Simulation summary

Within GGA-PBEsol, monoclinic Cs$_2$BaCd$_2$S$_4$ in C2/m, monoclinic is found to have an energy of formation of -1.20 eV/atom.
UPd₂Ge₂ in I4/mmm was studied in r²SCAN (remark: not the ground state; doubtful), where its energy of formation equals -0.59 eV/atom.